DFT results

a Ga dangling bond (backed by three N) near the interface of SiO2 on the polar faces of Al0.25Ga0.75N, 0.6 Å into the Al0.25Ga0.75N from interface 1, the metal face, (0001), of Al0.25Ga0.75N against SiO2, total charge 0, reaction: among the atoms of Ga• + H2S, a step that breaks Ga-O and S-H and forms Al-S, Ga-O and O-H / HSE06 (remark: one path at one site in one model; not checked against measurements) / ΔE = E_final − E_initial: -0.20 eV
bare (110) surface of rutile GeO2, etch step F2(g) → F (on 1 Ge) + F (on 1 O) (F2 breaking its F-F bond), 1.07 nm² cell / HSE06-D3(BJ)//r2SCAN+rVV10 (remark: not checked against measurements; sensitive to the slab's thickness) / reactant adsorption energy (negative if bound): -0.12 eV / product energy relative to the separated reactants: -2.33 eV
the reaction CH3CH2OH* + O* → CH3CH2O* + OH* on Ru(0001) precovered with 9.8 O per nm², 1.02 nm² cell / harmonic transition-state theory on RPBE//rev-vdW-DF2 (remark: a lower minimum lies just before the saddle) / log10 of the forward reaction rate per site in s⁻¹ at unit coverages and 200 °C: 8.9 / log10 of the forward reaction rate per site in s⁻¹ at unit coverages and 300 °C: 9.5 / log10 of the forward reaction rate per site in s⁻¹ at unit coverages and 400 °C: 10.0
α-cristobalite SiO2(101) surface with 4.9 single silanol groups per nm², band of the rock of CH3 bonded to C (the higher in wavenumber of 2 such; one mode per cell) at the reacting site after the step O-H* + Hf(MeCp)2Me(OMe) → O-Hf(MeCp)Me(OMe)* + MeCpH, 1.6 nm² cell / r2SCAN+rVV10 (remark: such values missed their lab check in r2SCAN+rVV10; the product may have lower forms) / ω_harm: 1046 cm^-1 / harmonic frequency with H replaced by D: 862 cm^-1
the gas-phase ion-pair formation e⁻ + Mn(CF3)(CO)4 → Mn(CO)4⁺ + CF3⁻ + e⁻ / B2GP-PLYP-D3(BJ)//ωB97X-D3(BJ) (remark: not checked against measurements; a ground state's spin is unsure) / thermochemical threshold at 0 K: 9.00 eV
4H-SiC [P63mc, no. 186], Al_C, on the quasi-cubic site of C, net spin 0 μB at charge +5 and 1 μB at charge +4 / DD-r2SCAN (remark: it has rearranged away from the named sites; an unsure charge correction; such barriers missed their lab check, and real ones can be far lower) / classical hole-capture energy barrier from the crossing of the configuration-coordinate curves, initial charge +4: 0.06 eV / non-radiative hole-capture barrier by Marcus theory, starting from charge state +4: 0.06 eV
alpha-GaN, nearest-neighbor B_Ga–Sc_Ga pair, charge 0, Cs symmetry, atom: the defect's B, with 4 N as neighbours / r2SCAN / largest wavenumber from the one-atom partial Hessian (rest of the lattice frozen): 678 cm^-1 / middle principal Einstein frequency of the atom with the rest of the lattice held fixed: 646 cm^-1 / Einstein-oscillator wavenumber ν̃_E for one atom vibrating along its axis of smallest force constant in an otherwise rigid lattice: 544 cm^-1
AlGa3P4 [P-43m, no. 215], Si_Ga, an ordered alloy, with the pure elements as reservoirs / rev-vdW-DF2 with HSE06 band edges (remark: not checked against measurements) / E_form (E_F at midgap): 0.73 eV / stable charge state q at midgap E_F: 1 e
atomic Cl adsorbed on Ni/Si-terminated NiSi(111) precovered with 1.9 (EtCp) per nm², 1.54 nm² cell / rev-vdW-DF2 (remark: this method missed its lab check on clean surfaces; the clean surface's cell may differ in width) / shift in adsorption energy vs. the clean surface (positive if weaker): -0.09 eV
baddeleyite-type HfO2, nearest-neighbor W_Hf–O_i pair, charge +1, spin 1/2, about C1 symmetry, nucleus: Hf with 8 O at 2.02 to 2.48 Å, 2.17 Å from the atom with the most spin / PBEsol on HSE06 geometries (remark: this charge is never the stable one; the isotropic part lacks core polarization) / A_iso(¹⁷⁷Hf): -16.9 MHz / ¹⁷⁷Hf dipolar HFC A_dip (A∥ = A_iso + 2A_dip): -0.51 MHz
Mo-site-doped 2H-MoS2 (P63/mmc) with an atomic ratio Tc/(Mo + Tc) of 4.17% (7.7×10²⁰ cm⁻³), bulk layered crystal, periodic array of neutral dopants, at the undoped r2SCAN+rVV10 lattice, site symmetry mm2, no spin-orbit coupling / TASK on r2SCAN+rVV10 geometries (remark: not checked against measurements; another form is close in energy, and other methods may prefer it) / magnetic moment per dopant atom: 0.99 μB / local magnetic moment of Tc: 0.52 μB / magnetic moment on the neighbours of Tc: 0.06 μB
InP [F-43m, no. 216], germanium on the phosphorus sublattice at the In-core 90° Shockley partial dislocation, Burgers vector 1/6⟨112⟩, line along ⟨110⟩, glide plane (111), core structure: glide set, with the double-period reconstruction, one defect per 16.7 Å of line / HSE06 on r2SCAN geometries (remark: not checked against measurements; includes the potential of a charged line, which depends on the cell) / +1/-1 charge-state transition energy at the dislocation core, referenced to the bulk valence band edge: 1.13 eV
uncovered (110) face of molybdenum, band of the antisymmetric C-H stretch of CH3 bonded to Mo and Si (2 modes per cell) at the reacting site after the step SiMe3(NMe2) → SiMe3* + NMe2*, 1.1 nm² cell / rev-vdW-DF2 (remark: not checked against measurements; the product may have lower forms) / out-of-plane IR intensity per cell: 0.0 km/mol
Mo(NH3)I2_ads → MoI2_ads + NH3_ads on Mo2N(001) (β phase, Mo/N surface termination) / harmonic transition-state theory on optB88-vdW//rev-vdW-DF2 (remark: the same calculation in rev-vdW-DF2 missed its lab check on barriers; the barrier may be far too high, as the path may not begin at the reactant's lowest pose) / log10 of the forward rate constant in s⁻¹ at 200 °C: 6.0 / log10 of the forward rate constant in s⁻¹ at 300 °C: 7.3 / log10 of the forward rate constant in s⁻¹ at 400 °C: 8.2
alpha-Al2O3 [R-3c, no. 167], nearest-neighbor Ge_Al–La_Al pair, charge 0, spin 1/2, about C1 symmetry, nucleus: O with 3 Al at 1.87 to 2.00 Å and 1 Ge at 2.15 Å, 2.15 Å from the atom with the most spin / HSE06 (remark: this charge is never the stable one) / isotropic ¹⁷O hyperfine constant A_iso: -45.9 MHz / ¹⁷O anisotropic HFCC A_aniso (A∥ = A_iso + 2A_aniso): -9.01 MHz / C_Q(¹⁷O): 2.29 MHz / quadrupole asymmetry parameter: 0.21 / local spin population from Voronoi analysis: 0.054 electrons / N_s↑ − N_s↓ in the atom's PAW sphere: 0.005 electrons
gas-phase ligand exchange SiH3N(CH3)2 + SiH(CH3)3 → SiH4 + Si(CH3)3(N(CH3)2) / PW6B95-D3(BJ)//ωB97X-D3(BJ) (remark: not checked against measurements) / singlet TS enthalpy relative to isolated reactants (T = 298 K): 108.6 kJ/mol
uncovered (111) face of rhodium, surface Rh atom (bonded to 9 Rh, and to C and Ni of the adsorbate; 0.2 Å above the adsorbate-free surface's top heavy atom; one of 2 alike) beside the adsorbed product of the step Ni(CO)4 → Ni(CO)3* + CO*, coverage 1.01 per nm² / RPBE ΔSCF on r2SCAN+rVV10 geometries (remark: its lab check passed, but had no case like this; the product may have lower forms) / BE(Rh 3d5/2) relative to the Fermi edge with single-line experimental calibration: 307.43 eV / E_B(Rh 3d5/2) − E_B(substrate Rh 3d5/2): 0.21 eV
product complex of the gas-phase reaction Ru(EtCp)(dmpd) + Si(NH2)4 → Ru(dmpd)(NH2) + Si(NH2)3(cyclo[C(CH2CH3)CHCHCHCH]), singlet; second reactant: a molecular model of an amino group; surface modeled: silicon nitride; dmpd: 2,4-dimethylpentadienyl / PW6B95-D3(BJ)//ωB97X-D3(BJ) (remark: not checked against measurements) / enthalpy at 298 K with respect to the infinitely separated reactants: 144.9 kJ/mol
MgSiO3 glass, reaction Si-O + HBr → Si-Br + H-O of one molecule with one Si-O bond, at one 1.64 Å bond picked for a low transition state, with the attacked Si bonded to 4 O, and the leaving O to 2 Si and 1 Mg at angles of 124° and 130° to the bond / r2SCAN+rVV10 (remark: this method missed its lab check on reaction energies; a learned potential made the glass; other bonds change too; the search is unsure in glasses with a metal) / ΔG_rxn (25 °C, each gas at 1 bar): 2.42 eV / ΔG_rxn (400 °C, each gas at 1 bar): 3.03 eV / ΔG_rxn (900 °C, each gas at 1 bar): 3.81 eV
magnesium- and tungsten-codoped wurtzite GaN, with 37.5% and 12.5% of cation sites occupied, respectively, stress-free, one quasi-random Ga24Mg18W6N48 cell, uniform polarization reversal through the layered hexagonal structure / r2SCAN+rVV10 (remark: an electronic state is unsure) / average volume per cation in the transition-state structure: 23.14 Å³ / c/a ratio at the transition state: 1.312 / calculated energy gap (at the transition state): 0.15 eV
amorphous InGaO_x (In/Ga = 1/2), O atom (of a hydroxyl; neighbours Ga at 1.96 Å (which has 4 O), Ga at 2.23 Å (5 O), In at 2.38 Å (6 O); H at 0.970 Å; 0.97 Å from the defect) at an O vacancy holding two H (charge +2; as one H on metal and a hydroxyl; the missing O was bonded to 3 Ga; nearest metals Ga at 1.8 Å, Ga at 2.3 Å, Ga at 2.7 Å, Ga at 3.0 Å and Ga at 3.0 Å) / r2SCAN (remark: not checked against measurements; a learned potential made the glass; without the cell's charged background, about 0.2 eV higher per unit of positive charge; with the core hole its sign may differ) / initial-state O 1s core-level binding energy shift relative to the O average in the defect-free film: 0.90 eV / defect-induced initial-state shift in the O 1s binding energy of the same atom: 1.73 eV
bare In2O3(111) in the bixbyite structure, band of the symmetric Mo-O stretch of O bonded to In and Mo (one mode per cell) at the reacting site after the step MoO2Cl2 → MoO2Cl* + Cl*, 1.8 nm² cell / rev-vdW-DF2 (remark: other bonds also changed, which the equation doesn't show; the product may have lower forms) / mean length of the bonds involved in the stretch: 1.748 Å
amorphous InZnO_x (In/Zn = 1/1), Zn atom (bonded to 4 O; 2.85 Å from the defect) at an O vacancy holding two H (charge +2; as one H on metal and a hydroxyl; the missing O was bonded to 3 In and 1 Zn; nearest metals Zn at 1.8 Å, In at 2.2 Å, In at 2.3 Å, In at 2.8 Å and In at 3.0 Å) / r2SCAN (remark: not checked against measurements; a learned potential made the glass; without the cell's charged background, about 0.2 eV higher per unit of positive charge; with the core hole its sign may differ) / initial-state Zn 1s core-level binding energy shift relative to the Zn average in the defect-free film: 0.05 eV / defect-induced initial-state shift in the Zn 1s binding energy of the same atom: -0.02 eV
CuAu-I ordered GaInAs2 [P-4m2, no. 115], Pd_Ga, net spin 1 μB at charge 0 and 0 μB at charge -1 / HSE06 + one-dimensional multiphonon theory (remark: other routes probably dominate; such values missed their lab check badly, and real capture can be far faster) / σ_n(T = 300 K) for direct multiphonon capture of an electron at a defect of charge 0: 5.9e-21 cm² / σ_n(T = 150 K) for direct multiphonon capture of an electron at a defect of charge 0: 2.8e-21 cm² / σ_n(T = 450 K) for direct multiphonon capture of an electron at a defect of charge 0: 8e-21 cm² / electron capture coefficient C_n at 300 K by direct multiphonon capture, initial charge state 0: 3.5e-13 cm³/s / local Arrhenius activation energy of the electron-capture cross-section σ_n at about 300 K, trap charge 0 before capture: 0.02 eV